Simulation summary

compound; space group; system; method; remark; result
gaseous SeH(NHMe); -; name: hydrido(methylamido)selenium; binary-encounter-Bethe (BEB) theory on G0W0 levels//ωB97X-D3(BJ); not checked against measurements; electron energy at the peak of the ionization cross section 67 eV
surface reaction BH₂OC(CH₃)(CHC(CH₃)(O))_ads → acac_ads + BH₂_ads on Ru(101̄1); -; acac: acetylacetonate; RPBE//rev-vdW-DF2; a lower, chelated state may have been missed; activation barrier from the adsorbed reactant 0.91 eV
O/Cu(111) at a coverage of 1.5 atoms/nm²; -; recoil ejection of O from the surface, 0.66 nm² slab at 0 K, outermost O launched along the outward normal, 3 bonds to substrate Cu; r²SCAN molecular dynamics; "this method missed its lab check on differences between elements' cohesive energies; may be off, as the trajectory didn't conserve energy well"; "threshold recoil energy 4.89 eV; ratio of the threshold recoil energy to the frozen-atom removal energy 1.04"
oxygen vacancy with 2 adjacent Hf replaced by 2 La near the interface between amorphous HfO₂ and amorphous In₂O₃; -; depth in a-HfO₂ = 5.4 Å, relative to interface 1; TASK; "one site in one model; a metastable level in HSE06; involves a charge at which the stack's own anions bond to each other; the same calculation in HSE06 missed its lab check"; transition level above valence band of amorphous In2O3 (+2/+1) 0.81 eV
the gas-phase dissociative ionization e⁻ + Rh(NMe2)2 → Rh(NMe2)⁺ + NMe2 + 2 e⁻; -; -; CCSD(T)//ωB97X-D3(BJ); "not checked against measurements; a large triples correction; a ground state's spin is unsure"; thermochemical threshold energy at 0 K 9.80 eV
Ti₅Si₃; P6₃/mcm; O–vacancy complex (Oᵢ–v_Ti), Ti(4d) vacancy; LAK + defect scattering theory; "not checked against measurements; only the initial slope, as a whole at.% may add far less; only metastable, as the same atoms are lower as a pair"; residual resistivity in the dilute limit (averaged over directions) 122 μΩ cm per at.%
α-cristobalite SiO2(101) with 4.9 single silanols per nm²; -; band of the O-H stretch of hydrogen-bonded OH bonded to Hf and Si (one mode per cell) at the reacting site after the step O-HfI3* + H → O-HfI2* + HI (earlier: HfI4 binds at O-H and loses I as HI), 1.6 nm² cell; rev-vdW-DF2; the product may have lower forms; mean length of the stretching bonds 0.990 Å
OsAl; Pm-3m; -; PBEsol + non-self-consistent spin-orbit coupling on rescaled r²SCAN geometries; not checked against measurements; bulk ballistic conductance per area at 300 K (along [10-1]) 1.25 ×10¹⁵ S/m²
a Ga vacancy with added 2 H near the interface of Al2O3 on GaN(0001); -; 0.8 Å into the GaN from interface 1, the Ga face, (0001), of GaN against Al2O3; HISS; "one site in one model; a metastable level in HSE06; the same calculation in HSE06 missed its lab check"; transition level above valence band of GaN (0/-1) 1.49 eV
amorphous multicomponent oxide with In, Ga and Zn cations in a mole ratio of 2:1:2; -; Zn atom (bonded to 4 O at 1.89 to 2.06 Å), undefected host, quenched structure no. 5; r²SCAN with semicore states; "such values missed their lab check; a learned potential made the glass"; quadrupole coupling C_Q of ⁶⁷Zn -25.8 MHz
ZrSiO4; I41/amd; vacancy of Si, charge 0, spin 1, about C1 symmetry, nucleus: O with 1 O at 1.20 Å, part of the defect and with the most spin; DFT-HSE06; "a lower, rearranged state exists; the state is in doubt"; "isotropic ¹⁷O hyperfine coupling a -44.3 MHz; axial ¹⁷O hyperfine coupling b (A∥ = a + 2b) 50.2 MHz; quadrupole coupling eQVzz/h of ¹⁷O -8.44 MHz; field-gradient asymmetry η 0.04; net spin on the atom (in its Voronoi cell) 1.056 electrons; net s spin on the atom (in its PAW sphere) 0.016 electrons"
gaseous Ti(NHMe)(NMe2)3; -; name: tris(dimethylamido)(methylamido)titanium; G0W0@ωB97X-D3(BJ)//ωB97X-D3(BJ); not checked against measurements; binding energy of occupied level 19 (counted from the highest, with levels of like energy grouped) 26.8 eV